Calculated properties

[GGA-PBEsol] VPd in P4/mmm, (1 1 0) facet, t_film = 3.8 Å: γ_surf = 2.43 J m-2
[vdW-DF] SrPd2Al in Pmmn, (1 0 0) facet, t_film = 8.6 Å (remark: doubtful: it includes the strain energy of another functional's geometry): γ_surf = 0.99 J m-2
[GGA-PBEsol] BaPt3 in R-3m, (11-20) surface, 6.8 Å film: γ_surf = 1.43 J m-2
[HISS+SOC] LiLuSTe in P3m1, (11-20) surface, 12.2 Å film (remark: doubtful: it includes the strain energy of another functional's geometry): γ_surf = 0.59 J m-2
[optB88-vdW] nickel metasilicate (NiSiO3) in C2/c, (0 0 1) facet, t_film = 7.3 Å (remark: doubtful: it includes the strain energy of another functional's geometry): γ_surf = 1.44 J m-2
[r2SCAN+rVV10] HfFe4Ge2 in P4_2/mnm, (1 0 0) facet, t_film = 10.4 Å (remark: doubtful: it includes the strain energy of another functional's geometry): γ_surf = 2.10 J m-2
[PET-OMat-S (machine-learned potential)] Mn2Fe4Co in R3m, (11-20) facet, t_film = 3.6 Å: γ_surf = 2.59 J m-2
[r2SCAN+SOC] Ti3MoCu2 in P4/mmm, (1 1 0) facet, t_film = 8.9 Å: γ_surf = 2.08 J m-2
[PET-OMat-S (machine-learned potential)] Fe2Pt3Al in Cmmm, (0 1 0) facet, t_film = 5.8 Å: γ_surf = 1.82 J m-2
[r2SCAN+D3(BJ)-ATM] potassium uranate (K2UO4) in I4/mmm, (0 0 1) facet, t_film = 13.2 Å: γ_surf = 0.32 J m-2
[r2SCAN+D4] MgCd2STe2 in P3m1, (11-20) surface, 4.4 Å film: γ_surf = 0.33 J m-2
[SevenNet-0 (machine-learned potential)] Sr2Pb in Pnma, (0 0 1) facet, t_film = 15.1 Å: γ_surf = 0.42 J m-2
[r2SCAN+SOC] Sc4RhAu2Ag in R-3m, (10-10) surface, 5.4 Å film (remark: doubtful: it includes the strain energy of another functional's geometry): γ_surf = 1.37 J m-2
[optB88-vdW] Mo2N3 in Cm, (010) surface, 4.3 Å film (remark: doubtful: it includes the strain energy of another functional's geometry): γ_surf = 2.54 J m-2
[SevenNet-l3i5 (machine-learned potential)] Sc4SbTe3 in I4/mmm, (1 0 0) facet, t_film = 5.8 Å: γ_surf = 0.27 J m-2
[r²SCAN] HfMoO4 in Cmmm, (1 0 0) facet, t_film = 6.7 Å: γ_surf = 1.04 J m-2
[SevenNet-l3i5 (machine-learned potential)] Co2ZnSi in P4/mmm, (1 1 0) facet, t_film = 3.8 Å: γ_surf = 1.70 J m-2
[r2SCAN+rVV10] Ca4PdIn in C2/c, (110) surface, 14.5 Å film (remark: doubtful: it includes the strain energy of another functional's geometry): γ_surf = 0.73 J m-2
[PET-OMAD-S (machine-learned potential)] NbIr8 in I4/mmm, (1 1 0) facet, t_film = 5.8 Å: γ_surf = 2.80 J m-2
[PET-MAD-S 1.6 (machine-learned potential)] BeZnSn2As4 in I-4, (1 0 0) facet, t_film = 14.3 Å: γ_surf = 0.89 J m-2
[BEEF-vdW] NaMg2InSe4 in I-42m, (1 0 0) facet, t_film = 12.5 Å (remark: doubtful: it includes the strain energy of another functional's geometry): γ_surf = 0.62 J m-2
[GGA-PBEsol] manganese aluminum (MnAl) in Pmma, (1 0 0) facet, t_film = 8.5 Å: γ_surf = 1.94 J m-2
[r2SCAN+SOC] In2Ga2S5Se in C2, (100) surface, 9.3 Å film (remark: doubtful: it includes the strain energy of another functional's geometry): γ_surf = 0.06 J m-2
[HSEsol] ScPd in Cmcm, (0 1 0) facet, t_film = 9.8 Å (remark: doubtful: it includes the strain energy of another functional's geometry): γ_surf = 1.24 J m-2
[GGA-PBEsol] CoNi3Al3 in Imm2, (1 0 0) facet, t_film = 5.3 Å: γ_surf = 2.07 J m-2
[vdW-DF2] Ba2CaRuO6 in Fm-3m, (1 1 0) facet, t_film = 11.7 Å (remark: not the ground state; doubtful: it includes the strain energy of another functional's geometry): γ_surf = 1.16 J m-2
[GGA-PBEsol] V3Mo2Rh in P4/mmm, (110) surface, 6.4 Å film: γ_surf = 2.87 J m-2
[BEEF-vdW] Ca2Rh6B in Fm-3m, (1 1 1) facet, t_film = 9.3 Å (remark: doubtful: it includes the strain energy of another functional's geometry): γ_surf = 1.43 J m-2
[HSE] WCr4 in I4/m, (110) surface, 9.2 Å film (remark: doubtful: it includes the strain energy of another functional's geometry): γ_surf = 3.85 J m-2
[GGA-PBEsol] inverse Heusler Mn2FeAl, (1 1 0) facet, t_film = 4.0 Å (remark: doubtful): γ_surf = 2.42 J m-2
[GGA-PBEsol] α-WB in I41/amd, (100) surface, 6.2 Å film: γ_surf = 4.00 J m-2
[BEEF-vdW] ZrTa3Ga2 in Fmm2, (1 1 0) facet, t_film = 4.5 Å (remark: doubtful: it includes the strain energy of another functional's geometry): γ_surf = 2.00 J m-2